Q: What does rVV10 give for TiWS2Te2 (P-6m2)?
A: The highest spin moment of any atom is 0.177 μB.

Q: What does HSE12s give for Ba1 Ni2 O6 Sr1 (Fm3̄m, #225)?
A: The highest spin moment of any atom is 1.403 μB.